{"formula": "a free-standing (101) film of 8 cation layers cut from polar orthorhombic (Pca21) ZrO2", "case": "polar axis c, with 5 H2O taken up on each face per 37 Å² cell", "xc": "PBEsol on r2SCAN+rVV10 geometries", "remark": "not checked against measurements", "energy of the crystal that it was cut from relative to the bulk monoclinic (P21/c) phase [meV per cation]": 52.3}
{"formula": "vacuum-separated HfO2 (111) slab containing 5 cation planes and constructed from the non-centrosymmetric orthorhombic structure (space group Pca2_1)", "case": "top and bottom surfaces each with 3 adsorbed H2O per 45 Å² cell, polar direction c", "xc": "r2SCAN on r2SCAN+rVV10 geometries", "remark": "not checked against measurements", "energy of the crystal that it was cut from relative to the bulk monoclinic (P21/c) phase [meV per cation]": 61.7}
{"formula": "vacuum-separated Hf0.5Zr0.5O2 (010) slab containing 2 cation planes and constructed from the non-centrosymmetric orthorhombic structure (space group Pca2_1)", "case": "polar axis along c, alternating Hf and Zr planes, clean surfaces", "xc": "HSE06 on r2SCAN+rVV10 geometries", "remark": "not checked against measurements", "energy of the crystal that it was cut from relative to the bulk monoclinic (P21/c) phase [meV per cation]": 66.5}